DFT results

A neutral Ti-on-Te antisite defect (next to 3 Mn) in TiMnTe4 [No. 164] (supercell size: 24 atoms, reference: pure elements) was studied in rVV10 (remark: doubtful), where its E_f equals 1.4 eV.
A neutral Pt-on-Si antisite defect in Zr2PtSi2 [No. 71] (supercell size: 35 atoms, reference: pure elements) was studied in GGA-PBEsol, where its E_f equals 0.7 eV.
Within HSE, a neutral vacancy on the Ir sublattice in WMoIrRh [No. 47] (supercell size: 32 atoms, reference: pure elements) (remark: doubtful: it includes the strain energy of another functional's geometry) is found to have an E_f of 4.7 eV.
Within rev-vdW-DF2, a neutral vacancy on the S sublattice (site 3 of 3) in Cd6S5Se [No. 146] (supercell size: 24 atoms, reference: pure elements) (remark: doubtful: it includes the strain energy of another functional's geometry) is found to have an E_f of 2.7 eV.
A neutral vacancy on the S sublattice (site 2 of 3) in HgZn4S3Te2 [No. 8] (supercell size: 30 atoms, reference: pure elements) was studied in HSE (remark: doubtful: it includes the strain energy of another functional's geometry), where its E_f equals 3.5 eV.
A neutral vacancy on the F sublattice in Cs2HgF6 [No. 225] (supercell size: 36 atoms, reference: pure elements) was studied in HSE (remark: doubtful: it includes the strain energy of another functional's geometry), where its E_f equals -0.3 eV.
A neutral Ir-on-Sn antisite defect (site 2 of 3) in Sr2Ir3AgSn4 [No. 115] (supercell size: 30 atoms, reference: pure elements) was studied in r²SCAN, where its E_f equals 1.6 eV.
Within r²SCAN, a neutral vacancy on the Sn sublattice in Y2InSn2 [No. 127] (supercell size: 30 atoms, reference: pure elements) (remark: doubtful) is found to have an E_f of 1.1 eV.
A neutral native Co interstitial in CoAl5 [No. 140] (Al-rich environment, 24 atoms per supercell) was studied in HSE (remark: doubtful: it includes the strain energy of another functional's geometry), where its E_f equals 1.0 eV.
A neutral Mg-on-Y antisite defect in Mg3Y3IrAgCu [No. 143] (supercell size: 27 atoms, reference: pure elements) was studied in SevenNet-0 (machine-learned potential), where its E_f equals 0.7 eV.
A neutral vacancy on the Sb sublattice (site 1 of 3) in Ga7P2As2Sb3 [No. 8] (supercell size: 42 atoms, reference: pure elements) was studied in r2SCAN+D4 (remark: doubtful), where its E_f equals 2.2 eV.
Within GGA-PBEsol, a neutral native C interstitial in ordered Ta0.5Nb0.5C [No. 187] (supercell size: 32 atoms, reference: pure elements) (remark: doubtful) is found to have an E_f of 3.0 eV.
Within PET-OMAD-S (machine-learned potential), a neutral In-on-Pd antisite defect (next to 3 Hf, 3 In, 4 Pd and 1 Zr) in HfZrPd4In2 [No. 187] (supercell size: 32 atoms, reference: pure elements) is found to have an E_f of 1.2 eV.
Within HSE, a neutral vacancy on the In sublattice (site 6 of 6) in ordered In0.75Al0.25N [No. 6] (supercell size: 32 atoms, reference: pure elements) is found to have an E_f of 6.2 eV.
A neutral interstitial O atom in Ag2CuSnS4 [No. 82] (supercell size: 32 atoms, reference: pure elements) was studied in MACE-MPA-0 (machine-learned potential), where its E_f equals -0.7 eV.
Within TM, a neutral native Ag interstitial in Ba3Pd2Ag7 [No. 12] (supercell size: 36 atoms, reference: pure elements) (remark: doubtful: it includes the strain energy of another functional's geometry) is found to have an E_f of 1.8 eV.
Within GGA-PBEsol, a neutral Cr vacancy in CrPt2Al [P4/mmm] (32-atom cell, from the pure elements) is found to have an E_f of 0.5 eV.
Within HSE, a neutral In-on-Hf antisite defect (14-fold site) in Hf6PtIn2 [No. 189] (supercell size: 27 atoms, reference: pure elements) (remark: doubtful: it includes the strain energy of another functional's geometry) is found to have an E_f of 0.2 eV.
A neutral vacancy on the Ru sublattice (next to 4 Rh and 8 Ru) in Ru2RhPt [No. 99] (supercell size: 32 atoms, reference: pure elements) was studied in GGA-PBEsol, where its E_f equals 2.9 eV.
A neutral Ta vacancy (site 2 of 2) in HfTa2Nb3C6 [P3m1] (48-atom cell, from the pure elements) was studied in rev-vdW-DF2 (remark: doubtful: it includes the strain energy of another functional's geometry), where its E_f equals 5.0 eV.
Within r²SCAN, a neutral vacancy on the Ni sublattice in LiNiH3 [No. 221] (supercell size: 40 atoms, reference: pure elements) is found to have an E_f of 0.7 eV.
A neutral Li interstitial in Ga3Al2N2P3 [I-4m2] (50-atom cell, from the pure elements) was studied in r2SCAN+SOC (remark: doubtful: it includes the strain energy of another functional's geometry), where its E_f equals -0.3 eV.
Within HSE, a neutral vacancy on the Lu sublattice in double perovskite Sr2LuNbO6 (supercell size: 40 atoms, reference: pure elements) (remark: doubtful: it includes the strain energy of another functional's geometry) is found to have an E_f of 14.5 eV.
Within MACE-MPA-0 (machine-learned potential), a neutral Sc-on-Tl antisite defect (site 2 of 2) in ScTl2InBr6 [No. 146] (supercell size: 30 atoms, reference: pure elements) is found to have an E_f of -0.6 eV.
Within GGA-PBEsol, a neutral Ru vacancy (next to 3 In and 6 La) in LaRuIn [P31m] (27-atom cell, from the pure elements) is found to have an E_f of -0.2 eV.
A neutral vacancy on the Rb sublattice in RbPbAs [No. 186] (supercell size: 24 atoms, reference: pure elements) was studied in HSE (remark: doubtful: it includes the strain energy of another functional's geometry), where its E_f equals 1.8 eV.
Within GGA-PBEsol, a neutral Sn-on-Pt antisite (site 2 of 2) in La5Pt2Sn [Fmmm] (32-atom cell, from the pure elements) is found to have an E_f of 0.9 eV.
Within DFT-LDA, a neutral vacancy on the Te sublattice (next to 1 Cd and 3 Mg) in Mg2Cd3S3Te2 [No. 8] (supercell size: 30 atoms, reference: pure elements) (remark: doubtful: it includes the strain energy of another functional's geometry) is found to have an E_f of 3.2 eV.
Within MACE-MPA-0 (machine-learned potential), a neutral N-on-Mo antisite defect in HfMoN2 [No. 187] (supercell size: 32 atoms, reference: pure elements) is found to have an E_f of 0.2 eV.
Within PET-OMat-S+D3(BJ) (machine-learned potential), a neutral Se vacancy (next to 4 Zn) in HgZn3S3Se [R3m] (48-atom cell, from the pure elements) is found to have an E_f of 3.5 eV.
Within GGA-PBEsol, a neutral vacancy on the In sublattice (site 2 of 5) in In5N2P3 [No. 8] (supercell size: 30 atoms, reference: pure elements) is found to have an E_f of 2.2 eV.
Within TM, a neutral Cd interstitial in CdHg2Zn3S6 [P3m1] (48-atom cell, from the pure elements) (remark: doubtful: it includes the strain energy of another functional's geometry) is found to have an E_f of 0.6 eV.